Calculated properties

PBEsol run on CsTmO2 in R-3m finished: length of lattice vector a = 3.481 Å, lattice constant c = 20.16 Å, mass per unit volume = 7.861 g/cm^3, mean nearest-neighbour distance = 2.474 Å, average bond length from Tm to its 6 closest atoms = 2.290 Å